Computed values

According to HSE06-D3(BJ)//r2SCAN+rVV10, the etch step (*O)2SiF2 + HF(g) + NH3(g) → (*O)SiF3 + *OH + NH3(g) (HF breaking the Si-O back bond, with NH3 as the proton's relay) on amorphous SiO2 with 4.1 × 10¹⁴ F atoms/cm² (site: Si, initial bonds: F 1.56 Å, F 1.58 Å, O 1.60 Å, O 1.61 Å, bond broken: 1.61 Å, cell area: 1.45 nm²) (remark: not checked against measurements; one patch of a glass that a learned potential made; one site of one small amorphous model; the surface is metastable, as it has a lower form) has a net energy change from isolated reactants to isolated products of -0.30 eV, a reaction energy from separated reactants to adsorbed products of -1.06 eV and a desorption energy E_des of the volatile product of 0.76 eV. At the rev-vdW-DF2 level, *CH3C → *CH2C + *H over Mo(110) (remark: not checked against measurements) shows a reaction energy for separately adsorbed reactants and products of -0.14 eV. At the optB88-vdW//r2SCAN+rVV10 level, the reaction [C2H3O2]* + MoO2Cl2 → Cl* + [C2H3O2]MoO2Cl* at a full inhibitor layer of acetic acid (bound by AcOH → C2H3O2* + ½ H2; 6.7 per nm²) on clean (111) facet of Cu (1.48 nm² of surface per supercell) (remark: not checked against measurements) shows a ΔE, separated reactants → adsorbed products of -0.52 eV. According to rev-vdW-DF2//r2SCAN+rVV10, the reaction [C2H5O]* + Hf(NEtMe)4 → NEtMe* + [C2H5O]Hf(NEtMe)3 (Hf(NEtMe)4 = tetrakis(ethylmethylamido)hafnium) at a full inhibitor layer of ethanol (bound by EtOH → C2H5O* + ½ H2; 5.7 per nm²) on bare Ru(0001) (1.57 nm² cell) (remark: not checked against measurements; the separated products may be too high) has an E(separated products) − E(separated reactants) of 0.51 eV. At the rev-vdW-DF2//r2SCAN+rVV10 level, the reaction O-H* + HfCp2Me2 → O-Hf(C5H5)2Me* + CH4 (HfCp2Me2 = bis(cyclopentadienyl)dimethylhafnium) at a full inhibitor layer of acetylacetone (enol) (bound by Hacac + OH* → C5H7O2* + H2O; 3.3 per nm²) on amorphous HfO2 with 6.7×10¹⁴ OH/cm² (1.19 nm² of surface per supercell) (remark: not checked against measurements; a surface atom is drawn up, over an unknown barrier; one patch of a glass that a learned potential made) shows an E(separated products) − E(separated reactants) of -0.28 eV. According to r2SCAN+rVV10//rev-vdW-DF2, the surface reaction CO2_ads → CO_ads + O_ads on IrAl(110), Al/Ir termination (remark: not checked against measurements) has a reaction energy for separately adsorbed reactants and products of -1.36 eV. At the HSE06-D3(BJ)//r2SCAN+rVV10 level, the reaction [C2H3O2]* + MoO2Br2 → Br* + [C2H3O2]MoO2Br at a full inhibitor layer of acetic acid (bound by AcOH + NH2* → C2H3O2* + NH3; 4.3 per nm²) on amorphous Si3N4 with 4.3 NH2 and 4.3 NH per nm² (1.16 nm² cell) (remark: not checked against measurements; its edge-sharing tetrahedra may be unusually reactive; one patch of a glass that a learned potential made; the slab has a lower form) shows a ΔE, separated reactants → adsorbed products of -0.08 eV. At the optB88-vdW//r2SCAN+rVV10 level, the reaction AcOH → OAc* + H* (by O-H scission, opening one of the surface's Si-Si bonds; AcOH = acetic acid) on Si(100)-(2×1), with one H on each dimer atom (1.18 nm² cell) (remark: not checked against measurements) shows a ΔE, separated reactants → adsorbed products of -0.92 eV. According to optB88-vdW//rev-vdW-DF2, *CH3CH2CHC → *CH3CHCHC + *H over Ir(111) (remark: not checked against measurements) has a reaction energy for separately adsorbed reactants and products of 0.07 eV. According to rev-vdW-DF2, the reaction Ti(CH3)Cl3* → TiCl3* + CH3* on Si-terminated C49-TiSi2(021) (axes a < c < b) (remark: this method puts whole depositions too far uphill; the surface itself rearranges) has a reaction energy for separately adsorbed reactants and products of -2.00 eV. At the rev-vdW-DF2 level, PH3* ⟶ PH2* + H* at the Ni-terminated (100) facet of δ-phase Ni2Si (lattice constants b < a < c) (remark: not checked against measurements) shows a reaction energy for separately adsorbed reactants and products of -0.40 eV. At the rev-vdW-DF2 level, the reaction Mo(N(CH3)2)3(NH3)* → Mo(N(CH3)2)2(NH3)* + N(CH3)2* on Mo/N-terminated β-Mo2N(001) (remark: this method puts whole depositions too far uphill) shows a reaction energy for separately adsorbed reactants and products of -0.90 eV.